r²SCAN on HSE06 geometries run on wurtzite GaN (P63mc), Mn on Ga's site, charge +1, spin 3/2, about Cs symmetry, nucleus: Ga with 4 N at 1.93 to 2.00 Å, 3.2 Å from the atom with the most spin, mean of 2 alike finished: C_Q(⁶⁹Ga) = 15.6 MHz, net spin within the atom's Voronoi cell = 0.011 electrons
r²SCAN on HSE06 geometries run on monoclinic gallium oxide, pair made of a substitutional fluorine impurity at the oxygen site and a substitutional lithium impurity at the gallium site, charge +1, spin 1, on the Ga site with 4 O at a mean 1.84 Å and the O site with 3 Ga at a mean 1.91 Å, about Cs symmetry, nucleus: Ga with 4 O at 1.83 to 1.86 Å, 3.27 Å from the atom with the most spin (remark: the sign means little, as η is near 1) finished: C_Q(⁶⁹Ga) = -16.2 MHz
DD-PBE0 on HSE06 geometries run on aluminum nitride, pair made of a substitutional gallium impurity at the aluminum site and a substitutional magnesium impurity at the aluminum site, charge 0, spin 1/2, about Cs symmetry, nucleus: Ga with 4 N at 1.92 to 1.96 Å, part of the defect, 1.96 Å from the atom with the most spin finished: C_Q(⁶⁹Ga) = 19.3 MHz, net spin within the atom's Voronoi cell = -0.006 electrons
PBEsol on HSE06 geometries run on monoclinic zirconia, pair made of a substitutional gallium impurity at the zirconium site and a substitutional nitrogen impurity at the oxygen site, charge +3, spin 1/2, on the O site with 3 Zr at a mean 2.09 Å, about C1 symmetry, nucleus: Ga with 4 O at 1.86 to 1.97 Å and 1 N at 1.94 Å, part of the defect, 1.94 Å from the atom with the most spin finished: C_Q(⁶⁹Ga) = 29.1 MHz, net spin within the atom's Voronoi cell = 0.018 electrons